First-principles data

Within r2SCAN, a Zn atom (with a share of the trapped electrons; neighbours O at 1.93, 2.00 and 2.05 Å; nearest metal Zn at 2.53 Å; 3.89 Å from the defect) at interstitial H (charge -1; as a hydroxyl; nearest metals Ga at 2.5 Å, In at 2.7 Å, In at 3.0 Å, Ga at 3.1 Å and Zn at 3.1 Å) in amorphous mixed oxide of indium, gallium and zinc in the atomic proportions 1:2:1 (remark: not checked against measurements; a learned potential made the glass; it may ionize in a larger cell; metals trap two of the electrons, and in HSE06 such forms are almost never as stable as charge +1; without the cell's charged background, about 0.2 eV higher per unit of positive charge; with the core hole its sign may differ) is found to have a Zn 1s binding energy shift in the initial-state approximation, relative to the Zn mean in the pristine film of 0.16 eV and an initial-state contribution to the Zn 1s binding energy shift, referenced to the same atom with no defect present of 0.52 eV.

ZrCp(NMe2)3 adsorbed on GaN(0001), with OH on three in four of the top Ga atoms and H2O on the rest (not dissociated, surface concentration 0.95E14 cm-2) was studied in r2SCAN+rVV10 (remark: the slab has an unscreened polarization field; the surface is metastable, as it has a lower form), where its shortest H···N hydrogen-bond distance (surface O-H donor) equals 2.33 Å, its largest Δd(Zr-C) on adsorption equals -0.052 Å, its largest Δd(Zr-N) on adsorption equals 0.032 Å and its largest Δd(C-N) on adsorption equals 0.015 Å.